Simulation summary

monoclinic NiAg$_{2}$Cu$_{4}$ (Cm) by PBEsol => E$_{f}$ 0.1 eV atom⁻¹
Zr6AlGa2N3 (C2/m) by MS1 => E$_{f}$ -1.1 eV atom⁻¹
monoclinic Sr$_{2}$ScAgTe$_{4}$ (P2/m) by r2SCAN => E$_{f}$ -1.4 eV atom⁻¹
monoclinic Ga$_{2}$Ge$_{2}$O$_{7}$ (C2/c) by r2SCAN => E$_{f}$ -1.9 eV atom⁻¹